Calculated properties

crystal, symmetry, method, remark, calculated density [g cm⁻³]
Ba2Pt4In3Sb, P-4m2, r2SCAN, -, 10.3
Ba2Ag3ZnIn4, P-4m2, r2SCAN, -, 6.99
S2Sb5Se5, C2/m, r2SCAN+rVV10, elastically unstable, 5.47
Ag2CaS4Sb, I-4m2, r2SCAN, -, 5.01